First-principles data

Task: estimate the r2SCAN result for a regular Ge-Ge bond near the interface of nitrided GeO2 on Ge(001) (1.1 Å into the Ge from interface 2, total charge 0, reaction: among the atoms of Ge-Ge + HF, a step that breaks Ge-Ge and F-H and forms Ge-H, Ge-H and Ge-F) (remark: one path at one site in one model; not checked against measurements).
Answer: E_IS − E(site⁰) − E(HF, gas) -0.03 eV and energy change from the isolated neutral site and gaseous HF to the final state 0.53 eV

Task: estimate the B2GP-PLYP-D3(BJ)//ωB97X-D3(BJ) result for the gas-phase ion-pair formation e⁻ + GeMeBr3 → GeMeBr2⁺ + Br⁻ + e⁻ (remark: not checked against measurements).
Answer: reaction threshold energy from thermochemistry at 0 K 7.56 eV

Q: What does PBEsol ΔSCF on r2SCAN geometries give for the carbon-fluorine pair (C_S–F_S) in 2H-MoS2 (#194) (2H polytype, at the measured lattice, charge -1, atom: Mo with 1 C at 1.99 Å, 1 F at 2.23 Å and 4 S at 2.39 to 2.40 Å, 2.0 Å from the defect) (remark: such values missed their lab check, which had only other elements)?
A: The Mo 3d core-level shift (CLS) referenced to the ideal bulk crystal is -0.36 eV.

Task: estimate the ωB97M-V//PBE0-D3(BJ) result for the gas-phase reaction Al(NH2)2(NMe2) → Al(NH2)(NMe2) + NH2 (remark: not checked against measurements).
Answer: enthalpy of bond dissociation at 298 K 458.9 kJ/mol, ΔG (298 K, 1 bar) 411 kJ/mol, ΔG (500 K, 1 bar) 379 kJ/mol and ΔG (700 K, 1 bar) 347 kJ/mol

Task: estimate the DD-PBE0 on HSE06 geometries result for Mg on Si's site in 4H-SiC (P63mc) (4H polytype, charge +1, spin 3/2, on the quasi-cubic site of Si, about C3v symmetry, nucleus: Si with 4 C at 1.86 to 1.90 Å, 1.86 Å from the atom with the most spin, mean of 6 alike) (remark: the isotropic part lacks core polarization).
Answer: isotropic part of the ²⁹Si hyperfine tensor 7.25 MHz and ²⁹Si dipolar hyperfine coupling T (A∥ = a_iso + 2T) -0.34 MHz

Q: What does r2SCAN+rVV10 give for the reaction Hf-O + H2O → Hf-OH + H-O of one molecule with one Hf-O bond in amorphous HfO2 (at one 2.21 Å bond picked as typical, with the attacked Hf bonded to 6 O, and the leaving O to 4 Hf at angles of 92°, 97° and 121° to the bond, in the product) (remark: a learned potential made the glass; other bonds change too)?
A: The net Bader charge of the hafnium atom under attack is 2.60 e, the net Bader charge on the departing O is -1.35 e, the QTAIM charge of the molecule's O atom is -1.33 e and the partial charge (Bader) on the transferred H is 0.61 e.

Task: estimate the ωB97X-D3(BJ) result for gaseous Si(nPr)(OMe)3⁺ (doublet, cation of: trimethoxy(propyl)silane).
Answer: ZPE 6.054 eV

Q: What does RPBE give for Mn4/W(110) (lowest-energy structure found, unreacted with the surface) (remark: the same calculation in r2SCAN+rVV10 missed its lab check)?
A: The E_b/n relative to isolated adatoms (positive = attractive) is 0.18 eV, the dissociation energy for loss of one atom as an isolated adatom is 0.27 eV, the energy released per atom on forming the adsorbed cluster from free gas-phase atoms (positive if exothermic) is 3.23 eV and the fragmentation energy into adsorbed clusters of 2 and 2 atoms is 0.34 eV.

Task: estimate the harmonic transition-state theory on optB88-vdW//rev-vdW-DF2 result for Si3H8(a) → SiH3SiH2(a) + SiH3(a) at the Si-terminated Mo5Si3(110) surface (remark: the same calculation in rev-vdW-DF2 missed its lab check on barriers; it probably has a faster way to split; only an estimate, as no saddle converged; a reactant or product has no intact minimum).
Answer: lg(k_rev/s⁻¹) at 300 °C, site-normalised, unit coverages -6.4

Q: What does r2SCAN + one-dimensional multiphonon theory with HSE06 coupling give for the tin–vacancy pair (Sn_Si–V_Si) in diamond cubic Si (#227) (overall spin moment 1 μB when the defect charge is +1, 2 μB when it is 0) (remark: it has rearranged away from the named sites; the spin is unsure; depends on the cell's size; other routes probably dominate; such values missed their lab check badly, and real capture can be far faster)?
A: The direct MPE hole capture cross section at 300 K (initial charge 0) is 2.4e-15 cm².

Q: What does RPBE//rev-vdW-DF2 give for the surface reaction RhF4* → RhF3* + F* on the Si-terminated MnP-type RhSi(011) surface (axes b < a < c) (remark: this method puts whole depositions too far uphill)?
A: The ΔE of reaction with adsorbates at infinite separation is -1.53 eV.

Q: What does HSE06 on r2SCAN geometries give for an O atom (bonded to 2 In and 1 Zn; to 2 In, 1 Ga and 1 Zn without the defect; 3.56 Å from the defect) at interstitial H (charge -1; as a hydroxyl; nearest metals Zn at 2.1 Å, Zn at 2.3 Å, Ga at 2.3 Å, In at 2.7 Å and In at 3.0 Å) in amorphous In-Ga-Zn oxide (In:Ga:Zn = 2:1:1) (remark: such values missed their lab check; a learned potential made the glass; it may ionize in a larger cell; metals trap two of the electrons, and in HSE06 such forms are almost never as stable as charge +1)?
A: The ¹⁷O QCC (C_Q) is 4.22 MHz.